| Formula | Theory | Shortest Zr-Zr distance [Å] |
|---|---|---|
| (20-21)[1-210] symmetric tilt GB in hcp Zr | DFT-r2SCAN | 2.96 |